{"compound": "GaN (gallium nitride)", "system": "defect pair of a tin atom occupying a gallium lattice site and an iron atom occupying a gallium lattice site, charge +1, spin 5/2, about Cs symmetry, nucleus: Ga with 4 N at 1.92 to 1.97 Å, 3.23 Å from the atom with the most spin, mean of 2 alike", "method": "r²SCAN on HSE06 geometries", "remark": "the isotropic part lacks core polarization; in a test radical the isotropic part was over 25% off the all-electron value", "isotropic ⁶⁹Ga hyperfine coupling a [MHz]": 8.33, "axial ⁶⁹Ga hyperfine coupling b (A∥ = a + 2b) [MHz]": 1.14}
{"compound": "β-gallium oxide", "space_group": "C2/m, No. 12", "system": "defect pair of a titanium atom occupying a gallium lattice site and a calcium atom occupying a gallium lattice site, charge +1, spin 1/2, on the Ga site with 6 O at a mean 2.00 Å and the Ga site with 6 O at a mean 2.00 Å, about C1 symmetry, nucleus: Ga with 4 O at 1.80 to 1.91 Å, 1.91 Å from the atom with the most spin", "method": "r²SCAN on HSE06 geometries", "remark": "the isotropic part lacks core polarization; in a test radical the isotropic part was over 25% off the all-electron value", "isotropic ⁶⁹Ga hyperfine coupling a [MHz]": -74.0, "axial ⁶⁹Ga hyperfine coupling b (A∥ = a + 2b) [MHz]": 1.55}
{"compound": "GaP (gallium phosphide)", "system": "defect pair of a hydrogen interstitial and a cadmium atom occupying a gallium lattice site, charge -1, spin 1/2, about C3v symmetry, nucleus: Ga with 4 P at 2.35 to 2.37 Å and 1 H at 2.57 Å, 2.57 Å from the atom with the most spin, mean of 3 alike", "method": "DD-PBE0 on HSE06 geometries", "remark": "this charge is never the stable one; the isotropic part lacks core polarization", "isotropic ⁶⁹Ga hyperfine coupling a [MHz]": 465, "axial ⁶⁹Ga hyperfine coupling b (A∥ = a + 2b) [MHz]": 8.90}